At the DFT-PBEsol level, the band of the antisymmetric Si-O stretch of O bonded to two Si (one mode per cell) at the reacting site before the step O-SiMe3* + SiCl4 → O-SiCl3* + SiMe3Cl (earlier: SiMe3(NMe2) binds at O-H and loses NMe2 as HNMe2) on α-cristobalite SiO2(101) surface with 4.9 single silanol groups per nm² (1.6 nm² cell) (remark: not checked against measurements; rough, from few k-points) shows an I_IR per cell (in-plane, x + y) of 12 km/mol.